Q: What does DFT-r2SCAN give for the N_O defect in a-In-Ga-Zn-O with a cation ratio of In:Ga:Zn = 4:2:3 (at an O site originally bonded to Zn at 1.94 Å, In at 2.12 Å, In at 2.24 Å, In at 2.28 Å) (remark: a learned potential made the glass; not checked against measurements, and a related check on crystals missed; one site in one model)?
A: The transition level above valence band (+1/-1) is 0.39 eV.

Q: What does DFT-r2SCAN give for Ge on Ta's site at the coherent twin boundary on (112) in Ta in Im3̄m (after sliding sideways from the ideal structure)?
A: The Bader charge of Ge (on the site nearest the fault plane) is -1.05 e, the distance from Ge to its nearest atom (on the site nearest the fault plane) is 2.813 Å, the Bader charge of Ge (far from the fault) is -1.07 e, the distance from Ge to its nearest atom (far from the fault) is 2.864 Å and the relaxation volume (far from the fault) is -3.0 Å³.

Q: What does ωB97M-V//ωB97X-D3(BJ) give for gaseous Ru(EtCp)Me (name: (ethylcyclopentadienyl)(methyl)ruthenium) (remark: a ground state's spin is unsure)?
A: The change in the anion's energy on relaxing from the neutral's geometry is -0.23 eV.

Q: What does HSE06 on r²SCAN+rVV10 geometries give for a free-standing θ-Al₂O₃(001) slab (C2/m) with 4 cation layers (indexed on a 11.8 × 2.9 × 5.6 Å cell, bare) (remark: this method missed its lab check; it may have no barrier to the lower form; only metastable; the k-mesh can miss a band edge)?
A: The ionisation energy (from the bulk band edge, mean of both faces) is 8.47 eV.

Task: estimate the ωB97M-V//ωB97X-D3(BJ) result for F⁻ formation from gaseous IrFCl by electron-induced ion-pair dissociation, leaving IrCl⁺ (remark: not checked against measurements).
Answer: thermochemical threshold energy at 0 K 10.31 eV

Task: estimate the ωB97M-V//PBE0-D3(BJ) result for the gas-phase reaction TaO(NH2)3 → TaO(NH2)2 + NH2 (remark: not checked against measurements; a structure keeps a stray imaginary mode).
Answer: bond dissociation enthalpy at 298 K 428.2 kJ/mol, Gibbs energy of reaction at 298 K and 1 bar 380 kJ/mol, Gibbs energy of reaction at 500 K and 1 bar 349 kJ/mol and Gibbs energy of reaction at 700 K and 1 bar 318 kJ/mol

Task: estimate the DD-PBE0 on HSE06 geometries result for the (O_C + O_C) complex in 4H-SiC in P6₃mc (4H polytype, charge +1, spin 1/2, on the hexagonal site of C and the hexagonal site of C, about C1 symmetry, nucleus: C with 4 Si at 1.85 to 1.90 Å, 4.93 Å from the atom with the most spin) (remark: this charge is never the stable one).
Answer: isotropic ¹³C hyperfine coupling a 19.9 MHz, axial ¹³C hyperfine coupling b (A∥ = a + 2b) 1.01 MHz and net spin on the atom (in its Voronoi cell) 0.013 electrons

Task: estimate the r²SCAN+rVV10 on rev-vdW-DF2 geometries result for an ordered monolayer of the thiol C10H5F17S (R-SH → RS* + H*, R = 1H,1H,2H,2H-perfluorodecyl, H* on a surface anion) on bare wurtzite ZnO(10-10) (remark: this kind of calculation missed its lab check).
Answer: packing density with the lowest energy per molecule (out of 1.99, 2.39 and 2.98) 2.39 molecules/nm²

Task: estimate the r²SCAN-D4//ωB97X-D3(BJ) result for the gas-phase dissociative electron attachment e⁻ + GeCl3(StBu) → GeCl3⁻ + StBu (remark: not checked against measurements).
Answer: thermochemical threshold energy at 0 K -0.79 eV

Q: What does ωB97M-V//ωB97X-D3(BJ) give for the dissociation of SiHFClBr⁻ into SiFClBr and H⁻ in the gas phase (remark: not checked against measurements)?
A: The dissociation energy at 0 K is 3.67 eV.

Q: What does r²SCAN on r²SCAN+rVV10 geometries give for a C atom (bonded to H and 2 C; one of 5 alike) of intact adsorbed PhSH on hydroxyl-covered monoclinic HfO₂(1̄11) with OH densities of 2.3 nm⁻² (terminal) and 2.3 nm⁻² (bridging) (coverage 0.76 per nm²)?
A: The Bader charge of C (ground state) is 0.00 e, the Bader charge of C (with the core hole, counting its charge) is -1.21 e, the adsorbate's gain of Bader electrons with the core hole (which overstates the charge transfer) is 0.12 and the range of the initial-state C 1s shifts over the like atoms (highest less lowest) is 0.18 eV.

Q: What does PBEsol + defect scattering theory give for an Ag_Si center in MoSi₂ in I4/mmm (remark: not checked against measurements; only the initial slope, as a whole at.% may add far less; may not be converged with the cell's size)?
A: The residual resistivity in the dilute limit (averaged over directions) is 87.7 μΩ cm per at.%.

Task: estimate the DFT-HSE06 result for interstitial H atom in the vicinity of the a-HfO₂/a-InGa₃Zn₂O₈ interface (3.3 Å into the amorphous InGa3Zn2O8 from interface 2, bonded to 1 O at charge +1, bonded to 1 O at charge -1) (remark: one site in one model; the H stays a proton, with its electrons on the stack's own atoms).
Answer: net spin moment (charge state -1) 0.00 μB, length of the H atom's shortest bond, to O (charge state -1) 0.972 Å and intrinsic atomic orbital (IAO) charge of the H atom (charge state -1) 0.37 e

Task: estimate the rev-vdW-DF2 result for decomposition of adsorbed Ru(CO)₂ to adsorbed Ru(CO) and adsorbed CO on the Ru(0001) surface (remark: this method missed its lab check).
Answer: activation barrier from the adsorbed reactant 0.41 eV

Q: What does DFT-PBEsol give for magnesium-doped Hf₀.₅Zr₀.₅O₂ in the polar Pca2_1 phase, Mg on 3.12% of cation sites with compensating V_O on 1.56% of O sites ((001) film at +3% biaxial strain, one quasi-random Zr16Hf15MgO63 cell) (remark: not checked against measurements)?
A: The lattice constant a is 5.391 Å, the lattice constant b is 5.184 Å and the lattice constant c is 4.986 Å.

Q: What does r²SCAN + one-dimensional multiphonon theory with HSE06 coupling give for a V_Si center in zinc-blende Si₀.₅Ge₀.₅ (an ordered alloy, net spin 2 μB at charge 0 and 3 μB at charge -1, in a metastable form at charge 0) (remark: the spin is unsure; from an extrapolated curve; other routes probably dominate; such values missed their lab check badly, and real capture can be far faster)?
A: The direct multiphonon capture cross-section at 300 K (electron capture at charge 0) is 9.7e-24 cm² and the direct multiphonon capture cross-section at 300 K (hole capture at charge -1) is 9.9e-18 cm².

Task: estimate the r²SCAN+rVV10 result for the reaction O-TaCl4* + Si2H6 → O-TaHCl3* + SiH2(SiH3)Cl (ligand swap with a co-reactant; following O-H* + TaCl5 → O-TaCl4* + HCl; the grafted Ta is bonded to one O and one OH of the surface) on α-cristobalite SiO2(101) with 4.9 single silanols per nm² (1.63 nm² cell).
Answer: length of the new Ta-H bond in the product 1.73 Å

Task: estimate the DFT-r2SCAN result for a free-standing 3.07 nm thick (111) film of CoSi₂ in Fm3̄m (30 atomic layers, both faces Si-terminated and cut 0.77 Å above the next Co layer, with 8.2 N atoms/nm² adsorbed in an ordered layer on the top face, 300 K, current along [1-21]) (remark: not checked against measurements; the adsorbed layer is unstable against desorbing as molecules).
Answer: ballistic conductance per width (Fermi level shifted by -0.2 eV) 30.3 G₀/nm, ballistic conductance per width (Fermi level shifted by -0.1 eV) 28.9 G₀/nm, ballistic conductance per width (Fermi level shifted by +0.1 eV) 26.5 G₀/nm and ballistic conductance per width (Fermi level shifted by +0.2 eV) 24.6 G₀/nm

Task: estimate the r²SCAN+rVV10 result for an MFM capacitor at V = 0 (film: Pca21 Hf₀.₅Zr₀.₅O₂ (001), both electrodes: Mo (111)) (8 cation planes thick, ordered alloy, bcc Mo strained to fit the film, abrupt single-domain model, polarization counted from cubic fluorite, planes counted from the interface that the polarization points away from) (remark: not checked against measurements; the electrode is strained by up to 6.3%; an electrode reconstructed).
Answer: mean cation Bader charge in cation plane 7 2.67 e and mean cation Bader charge in cation plane 8 2.31 e

Q: What does HSE06 (relaxed in HSE06) give for interstitial hydrogen in amorphous InGaZnO₄ (remark: a learned potential made the glass; not checked against measurements; some of its traps are shallow in r2SCAN, and may ionise in a larger cell)?
A: The standard deviation over sites of the energy as a hydroxyl beside two trapped electrons less that as a hydride (charge -1) is 0.45 eV.

Task: estimate the a mean-field microkinetic model on RPBE//rev-vdW-DF2 (worse than guessing on published processes) result for TiSi₂ deposition by thermal ALD on (111)-oriented, silicon-terminated C54 TiSi₂ exposed to TiI₄ and then SiH₃CH₃ in each cycle (doses: 10 Pa for 2 s then 100 Pa for 10 s, with 5 s purges) (remark: this model missed its lab check; saturation is unsure, as dense layers rebuild the surface; no growth of TiSi2, with solid C favoured; that may be false, as this functional puts deposition too far uphill).
Answer: net Si growth per cycle (200 °C) 0.00 atoms/nm², net Ti growth per cycle (200 °C) 0.00 atoms/nm², net Si growth per cycle (300 °C) 0.00 atoms/nm², net Ti growth per cycle (300 °C) 0.00 atoms/nm², net Si growth per cycle (400 °C) 0.00 atoms/nm² and net Ti growth per cycle (400 °C) 0.00 atoms/nm²

Task: estimate the ωB97M-V/C-PCM//B3LYP-D4 with no outer waters result for the aqueous equilibrium [MnCl3(H2O)2]⁻ + Cl⁻ ⇌ [MnCl4]²⁻ + 2 H2O (remark: the same calculation in ωB97M-V/SMD missed its lab check).
Answer: log10 of the binding constant at 25 °C 3.3

Q: What does harmonic transition-state theory on r²SCAN+rVV10//rev-vdW-DF2 give for the decomposition step of surface-bound cyclic CCCH₂CH₂CCCH₂CH to cyclic CCCH₂CHCCCHCH₂ plus adsorbed H on Rh(211) (remark: the same calculation in rev-vdW-DF2 missed its lab check on barriers; the slab's lower magnetic state isn't used)?
A: The log10 of the forward rate constant in s⁻¹ (200 °C) is 7.0, the log10 of the forward rate constant in s⁻¹ (300 °C) is 8.0, the log10 of the forward rate constant in s⁻¹ (400 °C) is 8.8 and the log10 of the backward rate constant in s⁻¹ (300 °C, per site at unit coverages) is 5.8.

Q: What does rev-vdW-DF2//r²SCAN+rVV10 give for the etch step (*N)2(*NH)SiF + CH2F2(g) → (*N)2SiF2 + *NH(CH2F) (CH2F2 breaking the Si-N back bond (to *NH)) on β-Si₃N₄(0001) with surface densities of 6.0 NH₂/nm² and 6.0 NH/nm² (1.50 nm² cell) (remark: r2SCAN+rVV10 missed its lab check on barriers)?
A: The activation barrier (from the adsorbed state) is 3.83 eV, the transition-state energy (relative to the separated reactants) is 3.58 eV and the overall barrier (largest rise from any state to a later one) is 3.83 eV.